With PET-OMat-S (machine-learned potential), we obtain for the (0 1 0) surface of Sc7Rh2Se2 (#44) (14.0 Å thick film) a specific surface energy of 1.61 J m⁻².

Calculations on the (1 1 0) surface of Rb2Cu2HfTe4 (#12) (11.9 Å thick film) with HSEsol (remark: doubtful: it includes the strain energy of another functional's geometry) yield a specific surface energy of 0.30 J m⁻².

Calculations on the (1 0 0) surface of V5Pd7 (#12) (12.2 Å thick film) with r2SCAN (remark: doubtful: the cells may be in different spin or electronic states, so their differences needn't come from the stated change) yield a specific surface energy of 2.24 J m⁻².

Calculations on the (1 1 0) surface of Ba5Zn4Ga (#123) (5.6 Å thick film) with HSE12s (remark: doubtful: it includes the strain energy of another functional's geometry) yield a specific surface energy of 0.42 J m⁻².

With optPBE-vdW, we obtain for the (1 0 0) surface of Rh2AgGa2 (#127) (14.2 Å thick film) (remark: doubtful: it includes the strain energy of another functional's geometry) a specific surface energy of 1.66 J m⁻².

Calculations on the (11-20) surface of BaCu2In (#166) (4.5 Å thick film) with PBEsol yield a specific surface energy of 0.82 J m⁻².

Calculations on the (0 0 1) surface of ScZrZn3 (#63) (8.5 Å thick film) with r2SCAN yield a specific surface energy of 1.71 J m⁻².

Calculations on the (1 0 1) surface of Co2CuAl3 (#123) (13.4 Å thick film) with HSE06 (remark: doubtful: it includes the strain energy of another functional's geometry) yield a specific surface energy of 2.46 J m⁻².

Calculations on the (1 1 0) surface of Pt2Ni3 (#139) (3.8 Å thick film) with HSE06 (remark: doubtful: it includes the strain energy of another functional's geometry) yield a specific surface energy of 1.85 J m⁻².

With r2SCAN, we obtain for the (001) surface of PdBiAs (P213) (9.5 Å film) a specific surface energy of 0.57 J m⁻².

Calculations on the (10-10) surface of In2Au2Sn (#164) (11.9 Å thick film) with vdW-DF3-opt2 (remark: doubtful: it includes the strain energy of another functional's geometry) yield a specific surface energy of 0.84 J m⁻².

With PET-MAD-S 1.6 (machine-learned potential), we obtain for the (11-20) surface of CaPtGa (#187) (8.6 Å thick film) a specific surface energy of 1.07 J m⁻².

Calculations on the (1 0 0) surface of La5FeAg2 (#55) (9.1 Å thick film) with vdW-DF3-opt2 (remark: doubtful: it includes the strain energy of another functional's geometry) yield a specific surface energy of 0.78 J m⁻².

With SevenNet-0 (machine-learned potential), we obtain for the (1 0 0) surface of KCd2F5 (#71) (7.0 Å thick film) a specific surface energy of 0.31 J m⁻².

Calculations on the (001) surface of TaPt (Pmma) (5.0 Å film) with PET-OMAD-S (machine-learned potential) yield a specific surface energy of 2.01 J m⁻².

With HSE06, we obtain for the (11-20) surface of Mg2CdZn2Se5 (#160) (4.1 Å thick film) a specific surface energy of 0.30 J m⁻².

With LDA, we obtain for the (11-20) surface of BaSrO2 (#187) (9.1 Å thick film) (remark: doubtful: it includes the strain energy of another functional's geometry) a specific surface energy of 0.96 J m⁻².

Calculations on the (1 0 0) surface of LaScAl2O6 (#44) (10.6 Å thick film) with SevenNet-l3i5 (machine-learned potential) (remark: doubtful: the cells may differ in a second way, such as a distortion that only some of them made, so their differences needn't come from the stated change) yield a specific surface energy of 1.03 J m⁻².

Calculations on the (11-20) surface of Ti3MoC4 (#166) (6.1 Å thick film) with HSE06 (remark: doubtful: it includes the strain energy of another functional's geometry) yield a specific surface energy of 3.54 J m⁻².

Calculations on the (001) surface of MgGaAs (C2) (15.0 Å film) with HSE06 (remark: doubtful: it includes the strain energy of another functional's geometry) yield a specific surface energy of 0.34 J m⁻².

With PBEsol, we obtain for the (1 0 1) surface of Zr4VN4 (#87) (7.6 Å thick film) a specific surface energy of 2.46 J m⁻².

Calculations on the (001) surface of AuAl (P4/nmm) (15.8 Å film) with PBEsol yield a specific surface energy of 1.09 J m⁻².

With LDA, we obtain for the (110) surface of BaSrPdAg (F-43m) (13.5 Å film) (remark: doubtful: it includes the strain energy of another functional's geometry) a specific surface energy of 0.57 J m⁻².

Calculations on the (10-10) surface of La6In2Al (#189) (21.9 Å thick film) with LDA (remark: doubtful: it includes the strain energy of another functional's geometry) yield a specific surface energy of 0.95 J m⁻².

With PBEsol, we obtain for the (1 0 0) surface of Cd4ZnTe5 (#82) (5.1 Å thick film) a specific surface energy of 0.42 J m⁻².

Calculations on the (10-10) surface of Ta5Mo (#164) (12.0 Å thick film) with PET-OMat-S (machine-learned potential) yield a specific surface energy of 2.67 J m⁻².

Calculations on the (1 0 0) surface of Ba4SbTe2Br (#139) (3.4 Å thick film) with SCAN (remark: doubtful: it includes the strain energy of another functional's geometry) yield a specific surface energy of 0.37 J m⁻².

Calculations on the (1 1 0) surface of Y5CuTe4 (#87) (13.4 Å thick film) with r²SCAN+SOC (remark: doubtful: it includes the strain energy of another functional's geometry) yield a specific surface energy of 0.57 J m⁻².

Calculations on the (10-10) surface of VCu2 (#191) (10.7 Å thick film) with OFR2 (remark: doubtful: it includes the strain energy of another functional's geometry) yield a specific surface energy of 2.58 J m⁻².

With PBEsol, we obtain for the (1 1 0) surface of Mg2Zr2Ti (#139) (8.5 Å thick film) a specific surface energy of 1.46 J m⁻².

With r2SCAN, we obtain for the (1 0 0) surface of V2Ni3 (#63) (12.6 Å thick film) a specific surface energy of 2.75 J m⁻².

Calculations on the (110) surface of half-Heusler HfPtPb (F-43m) (6.8 Å film) with PBEsol yield a specific surface energy of 1.66 J m⁻².